Computed values

At the a mean-field microkinetic model on rev-vdW-DF2 (worse than guessing on published processes) level, a thermal ALD recipe for Ru on Ru(0001) (pulse order: CpRu(CO)2C2H5, O<sub>2</sub>, H<sub>2</sub>) (doses: 10 Pa for 2 s then 100 Pa for 10 s then 100 Pa for 10 s, with 5 s purges) (remark: this model missed its lab check; the model has no sink for the precursor's carbon, so any that stays limits growth; no growth of Ru, with solid C favoured; that may be false, as this functional puts deposition too far uphill) shows a net Ru growth per cycle (200 °C) of 0.00 atoms/nm².

According to ωB97M-V//ωB97X-D3(BJ), the unimolecular decomposition of isolated BF⁺ to B and F⁺ (remark: not checked against measurements) has a dissociation energy at 0 K of 14.23 eV.

At the r²SCAN level, oxygen in an interstitial position (O<sub>i</sub>) in cubic copper (Cu) in Fm-3m (O at its preferred site, with 6 Cu in its coordination shell) shows a vibrational energy ħω of O in the fixed host (lowest of three modes) of 51 meV, a vibrational energy ħω of O in the fixed host (middle of three modes) of 51 meV and a vibrational energy ħω of O in the fixed host (highest of three modes) of 51 meV.

According to HSE06 on r2SCAN geometries, an In atom (with a share of the trapped electrons; neighbours O at 2.13, 2.14 and 2.26 Å; nearest metal Zn at 2.57 Å; 2.4 Å from the defect) at interstitial H (charge -1; as a hydroxyl; nearest metals In at 2.4 Å, In at 2.5 Å, Ga at 2.6 Å, Zn at 2.7 Å and Zn at 2.8 Å) in amorphous In-Ga-Zn-O (In:Ga:Zn = 3:1:2) (remark: such values missed their lab check, which had only other elements; a learned potential made the glass; metals trap two of the electrons, and in HSE06 such forms are almost never as stable as charge +1) has a quadrupole coupling C_Q of ¹¹⁵In of -435 MHz and a field-gradient asymmetry η of 0.54.

At the r2SCAN ΔSCF level, an oxygen monovacancy next to a substitutional carbon impurity at the oxygen site (VO–CO) in monoclinic HZO (HfZrO<sub>4</sub>) in Pc (polar orthorhombic phase, Hf and Zr in alternate (001) planes, charge +2, on the O site with 2 Hf at 2.04 to 2.14 Å and 1 Zr at 2.17 Å and the O site with 2 Zr at 2.03 to 2.16 Å and 1 Hf at 2.13 Å, atom: O with 1 C at 1.57 Å, 1 Hf at 2.13 Å and 2 Zr at 2.14 to 2.21 Å, 1.6 Å from the defect) (remark: such values missed their lab check) shows a core-level O 1s binding-energy shift (relative to the same site in the perfect crystal) of 1.76 eV, a core-level O 1s binding-energy shift (relative to the mean over O's sites in the perfect crystal) of 1.54 eV, an initial-state part of the O 1s shift (relative to the same site in the perfect crystal) of 1.86 eV and a final-state (screening) part of the O 1s shift (relative to the same site in the perfect crystal) of -0.10 eV.

At the r2SCAN+rVV10 level, the reaction O-H* + RuO4 → O-RuO3(OH)* on hydroxylated (0001) surface of wurtzite ZnO with 5.6 bridging OH groups per nm² (cell footprint 1.08 nm²) (remark: the polar slab has an unscreened field) shows a H-O distance at the transition state (a bond that the reaction forms) of 1.21 Å, a Ru-O distance at the transition state (a bond that the reaction forms) of 1.80 Å, a O-H distance at the transition state (a bond that the reaction breaks) of 1.21 Å, a lower bound on the transition state's imaginary frequency of 425 cm-1 and a zero-point correction to the transition-state energy (relative to the separated reactants) of -0.05 eV.

According to r2SCAN+rVV10, an O3≡Ge• dangling bond near the GeO<sub>2</sub>/Ge(001) interface (3.7 Å into the amorphous GeO2 from interface 2, total charge 0, reaction: Ge-H + H′2 → Ge-H′ + HH′) (remark: one path at one site in one model; the products have a lower arrangement; not checked against measurements) has an energy of the final state relative to the neutral passivated site alone and H2 in the gas of 0.14 eV.

According to CCSD(T)//PBE0-D3(BJ), the gas-phase reaction Pd(MeCp)2 → Pd(MeCp) + MeCp (remark: not checked against measurements; a ground state's spin is unsure) has a bond dissociation enthalpy at 298 K of 260.6 kJ/mol.

According to LAK + Boltzmann transport with a constant mean free path, tetragonal ZrCuGeAs in P4/nmm (r2SCAN-relaxed structure) (remark: the same calculation in r2SCAN missed its lab check; a component's sign depends on the scattering that is assumed; so anisotropic that a polycrystal's value can lie far from the mean) has an ordinary weak-field Hall coefficient at 295 K (negative if electron-like) (field along a) of -16.8 ×10⁻¹⁰ m³/C, an ordinary weak-field Hall coefficient at 295 K (negative if electron-like) (field along c) of -0.626 ×10⁻¹⁰ m³/C and an ordinary weak-field Hall coefficient at 295 K (negative if electron-like) (averaged over directions) of -11.4 ×10⁻¹⁰ m³/C.

According to RPBE ΔSCF on r2SCAN+rVV10 geometries, a surface Ir atom (bonded to 9 Ir, and to B of the adsorbate; 0.1 Å above the adsorbate-free surface's top heavy atom) beside reacted BMe3 (split into C2H6B (on Ir) and CH3 (on Ir)) on bare Ir(111) surface (surface coverage 0.98 nm⁻²) (remark: its lab check passed, but had no case like this; other products may be lower) has a core-level Ir 4f7/2 binding energy (from the Fermi level, calibrated to one measured line) of 60.38 eV and a core-level Ir 4f7/2 binding-energy shift (relative to the substrate's own line) of -0.43 eV.

According to transition-state theory on rev-vdW-DF2//r2SCAN+rVV10, the reaction Mo(CO)6 → Mo(CO)5* + CO at a full inhibitor layer of 2,2,6,6-tetramethyl-3,5-heptanedione (enol) (bound by Hthd + OH* → C11H19O2* + H2O; 1.8 per nm²) on amorphous Al2O3 with 7.2 OH per nm² (1.11 nm² cell, gas at 10 Pa) (remark: not checked against measurements; a structure isn't fully relaxed; from a constrained structure, not a true saddle; one patch of a glass that a learned potential made; the final products' energy is unknown; the slab has a lower form; with estimated vibrations) has a log10 of the net rate per site in s⁻¹, ignoring competing reactions (150 °C) of -57.3, a log10 of the net rate per site in s⁻¹, ignoring competing reactions (250 °C) of -46.4 and a log10 of the net rate per site in s⁻¹, ignoring competing reactions (350 °C) of -39.0.

At the r²SCAN level, the Σ13 [001] STGB on the (510) plane in BCC Fe (remark: not checked against measurements; r2SCAN probably overstates its magnetism) shows a work of separation of 3.61 J/m².

At the ωB97M-V//PBE0-D3(BJ) level, the gas-phase reaction Sn(NEt2)4 → SnH(NEt2)3 + EtN=CHMe (remark: not checked against measurements) shows a reaction enthalpy at 298 K of 79.0 kJ/mol, a Gibbs energy of reaction at 298 K and 1 bar of 17 kJ/mol, a Gibbs energy of reaction at 500 K and 1 bar of -25 kJ/mol and a Gibbs energy of reaction at 700 K and 1 bar of -67 kJ/mol.

At the HSE06-D3(BJ)//r2SCAN+rVV10 level, a neutral C atom on N's site in clean GaN(10-10) under −3.0% biaxial strain (cell cross-section 1.24 nm² parallel to the surface) (remark: r2SCAN+rVV10 missed its lab check) shows a segregation energy from the sixth atomic layer to the top atomic layer (negative if favourable) of -0.83 eV, a segregation energy from the sixth atomic layer to the second atomic layer (negative if favourable) of -0.25 eV, a segregation energy from the sixth atomic layer to the third atomic layer (negative if favourable) of -0.15 eV and a segregation energy from the sixth atomic layer to the fourth atomic layer (negative if favourable) of 0.06 eV.

According to r2SCAN+rVV10, a free-standing (001) film of 6 cation layers cut from polar orthorhombic (Pca21) ZrO2 (polar axis c, with 4 H2O taken up on each face and 1 × (H⁺ taken off on the positive face and H⁺ added on the negative face) per 27 Å² cell) (remark: not checked against measurements) has a mean bond length of O bound to 2 cations (at the polarization's positive face) of 2.02 Å, a mean Bader charge of O bound to 2 cations (at the polarization's positive face) of -1.29 e, a mean bond length of OH bound to 2 cations (at the polarization's positive face) of 2.19 Å, a mean Bader charge of OH bound to 2 cations (at the polarization's positive face) of -0.69 e and a mean Bader charge of H2O bound to no cations (at the polarization's positive face) of 0.00 e.

According to rev-vdW-DF2, the conversion of adsorbed Ta(CH<sub>3</sub>)<sub>3</sub>Cl<sub>2</sub> and adsorbed SiI<sub>3</sub> into adsorbed Ta(CH<sub>3</sub>)<sub>3</sub>Cl and adsorbed SiClI<sub>3</sub> on Si-terminated TaSi<sub>2</sub>(10-12) (remark: this method missed its lab check) has an activation barrier from the separately adsorbed reactants of 1.99 eV.

According to scalar-relativistic r2SCAN, an isolated neutral Be–Ta atom pair (best candidate found for the electronic ground state) has an energy of the next electron configuration found above the lowest (0.15 Å apart) of 0.74 eV, an energy of the next electron configuration found above the lowest (0.2 Å apart) of 0.94 eV, an energy of the next electron configuration found above the lowest (0.25 Å apart) of 0.91 eV, an energy of the next electron configuration found above the lowest (0.3 Å apart) of 0.35 eV, an energy of the next electron configuration found above the lowest (0.35 Å apart) of 0.35 eV and an energy of the next electron configuration found above the lowest (1.1 Å apart) of 0.80 eV.

At the B2GP-PLYP-D3(BJ)//ωB97X-D3(BJ) level, the gas-phase dissociative electron attachment e⁻ + Hf(OEt) → Hf + OEt⁻ (remark: not checked against measurements; an atom's spin-orbit lowering may be too small) shows a thermochemical threshold energy at 0 K of 3.70 eV.

According to r²SCAN, a Zn atom (bonded to 4 O and 1 H; to 5 O without the defect; 1.75 Å from the defect) at interstitial H (charge -1; as H on metal; nearest metals Zn at 1.6 Å, Zn at 1.8 Å, Ga at 2.6 Å, Zn at 2.7 Å and In at 3.2 Å) in non-crystalline InGaZnO<sub>4</sub> (remark: such values missed their lab check; a learned potential made the glass; usually not the lowest form at this charge) has a quadrupole coupling C_Q of ⁶⁷Zn of -15.0 MHz and a field-gradient asymmetry η of 0.74.

At the transition-state theory on rev-vdW-DF2//r2SCAN+rVV10 level, the reaction [C2H3O2]* + Ru(dmbd)(CO)3 → [C2H3O2]Ru(dmbd)(CO)2* + CO (Ru(dmbd)(CO)3 = tricarbonyl(2,3-dimethylbutadiene)ruthenium) at a full inhibitor layer of acetic acid (bound by AcOH + OH* → C2H3O2* + H2O; 3.4 per nm²), less one molecule per cell, on amorphous SiO<sub>2</sub> with 4.1×10¹⁴ OH/cm² (cell footprint 1.45 nm², gas pressure set to 10 Pa) (remark: not checked against measurements; an unconfirmed saddle; one patch of a glass that a learned potential made; the slab has a lower form; with estimated vibrations) shows a Arrhenius activation energy of the reaction from the adsorbed state (250 °C) of 1.70 eV, a log10 of the rate constant of the reaction from the adsorbed state in s⁻¹ (250 °C) of -2.4, a log10 of the reverse rate constant in s⁻¹ (250 °C) of 9.1 and a log10 of the reaction probability per collision (250 °C) of -15.7.

At the r2SCAN+rVV10 level, an unsupported 5-cation-layer HfO<sub>2</sub> (100) slab cleaved from the monoclinic P21/c phase (without adsorbed species) (remark: not checked against measurements; the k-mesh can miss a band edge) shows an electron affinity (from the bulk band edge, face with the higher vacuum level) of 3.39 eV and an electron affinity (from the bulk band edge, face with the lower vacuum level) of 3.13 eV.

At the r2SCAN+rVV10 level, ordinary Ga–O bond in the vicinity of the interface of amorphous HfO<sub>2</sub> on amorphous InGa<sub>3</sub>Zn<sub>2</sub>O<sub>8</sub> (1.6 Å into the amorphous InGa3Zn2O8 from interface 2, total charge 0, reaction: Ga-O + H2O → Ga-OH + H-O) (remark: one path at one site in one model; not checked against measurements) shows an energy of the initial state relative to the neutral site alone and H2O in the gas of -0.72 eV, an energy of the transition state relative to the neutral site alone and H2O in the gas of 1.56 eV and an energy of the final state relative to the neutral site alone and H2O in the gas of -0.58 eV.

At the transition-state theory on optB88-vdW//r2SCAN+rVV10 level, the reaction Hf(NMe2)4 → C8H23HfN4* + H* (by C-H scission; Hf(NMe2)4 = tetrakis(dimethylamido)hafnium) at a full inhibitor layer of butanethiol (bound by BuSH → C4H9S* + ½ H2; 5.4 per nm²), less one molecule per cell, on pristine Pt(111) (cell footprint 1.67 nm², gas pressure set to 10 Pa) (remark: not checked against measurements; a product has no bond to the surface, and might desorb; an unconfirmed saddle; with estimated vibrations) shows a log10 of the reverse rate constant in s⁻¹ (250 °C) of 6.7.

At the BEEF-vdW on rev-vdW-DF2 geometries level, an ordered monolayer of the carboxylic acid C19H38O2 (R-COOH → RCOO* + H*, R = octadecyl, H* on a surface anion) on bare monoclinic WO3(001) (1.84 molecules per nm², 1 per cell) (remark: this kind of calculation missed its lab check; such changes were mostly too negative; protons moved, so the layer isn't quite the equation's product) shows a change in work function on coating (the step in the vacuum level, with no band bending) of -1.28 eV.

According to r2SCAN-D4//ωB97X-D3(BJ), the gas-phase dissociation BCl(OEt) → BCl + OEt (remark: not checked against measurements; a structure keeps a stray imaginary mode) has a bond dissociation energy at 0 K of 4.31 eV.

At the HSE level, fluorine in an interstitial position next to arsenic at a substitutional site (F<sub>i</sub>–As<sub>Si</sub>) in silicon (Si) (charge +1, spin 1/2, about Cs symmetry, nucleus: As with 4 Si at 2.39 to 2.42 Å, part of the defect, 2.4 Å from the atom with the most spin) (remark: this charge is never the stable one; probably depends on the cell's size; the isotropic part lacks core polarization; in a test radical the isotropic part was over 25% off the all-electron value) shows a principal ⁷⁵As hyperfine value (smallest in size) of 475 MHz, a principal ⁷⁵As hyperfine value (middle in size) of 476 MHz and a principal ⁷⁵As hyperfine value (largest in size) of 500 MHz.

At the optB86b-vdW on r2SCAN geometries level, Co in solid solution in cubic tantalum carbide (TaC) in Fm-3m (rich conditions defined by equilibrium with the elemental solids or by vacancy formation energies falling to zero, other intermetallic or compound phases disregarded) (remark: not checked against measurements) shows an equilibrium activation energy of diffusion as an interstitial, from its most stable site (Ta-rich) of 4.74 eV and an equilibrium activation energy of diffusion as an interstitial, from its most stable site (C-rich) of 4.85 eV.

At the r2SCAN+rVV10 level, HBr on the GaN(0001) surface with 3/4 ML OH and 1/4 ML H<sub>2</sub>O on the top Ga atoms (coverage 0.95 × 10¹⁴ cm⁻², molecular state) (remark: not checked against measurements; the slab has an unscreened polarization field; the surface is metastable, as it has a lower form; at best metastable, as a reacted form is lower in r2SCAN+rVV10) shows an adsorption energy (negative if bound) of -0.25 eV.

At the r²SCAN level, an O atom (bonded to 3 Zn; 2.97 Å from the defect) at an O vacancy holding one H (charge -1; as H on metal; the missing O was bonded to 2 Ga and 2 Zn; nearest metals Ga at 1.3 Å, Zn at 1.8 Å, Zn at 2.0 Å, Zn at 3.1 Å and Ga at 3.6 Å) in amorphous In-Ga-Zn-O (In:Ga:Zn = 1:3:6) (remark: not checked against measurements; a learned potential made the glass; metals trap two of the electrons, and in HSE06 such forms are almost never as stable as charge +1; includes a lasting rearrangement of the glass; without the cell's charged background, about 0.2 eV higher per unit of positive charge; with the core hole its sign may differ) shows an initial-state O 1s binding-energy shift (relative to its element's mean in the defect-free film) of -0.76 eV and an initial-state O 1s binding-energy shift (relative to the same atom without the defect) of -0.07 eV.

At the a collision-limit estimate on ωB97M-V//PBE0-D3(BJ) level, the gas-phase reaction AlMeCl2(NMe3) → AlMeCl2 + NMe3 (remark: not checked against measurements) shows a log10 of an upper bound on the high-pressure rate constant in s⁻¹ (200 °C) of 1.5, a log10 of an upper bound on the high-pressure rate constant in s⁻¹ (300 °C) of 4.5 and a log10 of an upper bound on the high-pressure rate constant in s⁻¹ (400 °C) of 6.6.

At the RPBE//r2SCAN+rVV10 level, the reaction SiMe3(NMe2) → SiMe3* + NMe2* (SiMe3(NMe2) = (dimethylamino)trimethylsilane) on Mo(110) surface covered by half a monolayer of oxygen on triply coordinated sites in a (2×1) pattern (cell footprint 1.12 nm²) (remark: not checked against measurements) shows a reaction energy (from the separated reactants to the adsorbed products) of 0.50 eV.

At the optB88-vdW//r2SCAN+rVV10 level, the reaction N-H* + MoO2Br2 → N-MoO2Br* + HBr at a full inhibitor layer of acetylacetone (enol) (bound by Hacac + NH2* → C5H7O2* + NH3; 3.4 per nm²) on a-Si<sub>3</sub>N<sub>4</sub> with 4.3 NH<sub>2</sub>/nm² and 4.3 NH/nm² (cell footprint 1.16 nm²) (remark: not checked against measurements; its edge-sharing tetrahedra may be unusually reactive; one patch of a glass that a learned potential made; other bonds change too; the separated products may be too high; the slab has a lower form) shows a reaction energy (from the separated reactants to the separated products) of 0.89 eV.